DFT results

[r²SCAN] Mg4Pd3In (space group P4/mmm), +2.4% uniaxial strain along [001], other dimensions held: density of states within about 0.2 eV of the Fermi level = 0.316 states/eV per atom
[GGA-PBEsol] Ti₂Mn₂VFeAl₂ (space group P4̄m2) (remark: doubtful): density of states within about 0.2 eV of the Fermi level = 0.894 states/eV per atom, spin polarisation near the Fermi level = -59.34 %, largest spin moment on one atom = 2.159 μB
[HISS] ordered NbReS₃.₅Te₀.₅ (space group Pm), ε = +1.5% along [010], all other strain components zero: calculated smallest direct gap = 1.606 eV, hole mass (harmonic mean over directions) = 0.944 m_e
[GGA-PBEsol] Li₃VSSe₃ (space group R3m): lowest optical phonon at the zone centre (negative if imaginary) = 44.62 cm⁻¹, mean electronic relative permittivity = 3.629, long-wavelength refractive index (mean over directions) = 1.905
[PET-MAD-S 1.6 (machine-learned potential)] In2Al3P2Sb3 (space group R3m) (remark: without LO-TO splitting): highest zone-center phonon frequency = 422 cm-1
[M06-SX] MgSn₂O₃ (space group P4mm): calculated smallest direct gap = 2.475 eV
[WC] CaPb₂S₃ (space group P3̄m1): formation energy = -1.20 eV/atom
[r²SCAN] Zn₃SSeTe (space group Imm2), -1.5% [010] uniaxial strain: hole mass (harmonic mean over directions) = 0.292 m_e, energy relative to the unstrained cell = 1.440 meV/atom, uniaxial stress, positive in tension = -1.252 GPa
[vdW-DF2] Pt₃Cu₄ (space group R3m): density of states within about 0.2 eV of the Fermi level = 0.477 states/eV per atom
[GGA-PBEsol] BaLuCuTe3 (space group Cmcm): volume = 29.3 Å³/atom
[LDA+U] ordered Zr₀.₈Ti₀.₂O (space group C2/m): density of states within about 0.2 eV of the Fermi level = 0.269 states/eV per atom
[HSE] YScCO (space group R3̄m): calculated band gap = 1.10 eV
[PET-OMat-S (machine-learned potential)] Co₃Zn₂Ge (space group P3̄m1): bulk modulus = 171 GPa
[HSE] UOsGa5 (space group P4/mmm): density of states within about 0.4 eV of the Fermi level = 0.422 states/eV per atom, largest spin moment on one atom = 2.119 μB
[Stillinger-Weber (force field)] ordered Cd₀.₈₇₅Hg₀.₁₂₅Se₀.₁₂₅Te₀.₈₇₅ (space group Pmm2) (remark: without LO-TO splitting): highest zone-center phonon frequency = 221 cm-1
[r²SCAN] WPd₇ (space group I4/mmm): volume = 15.0 Å³/atom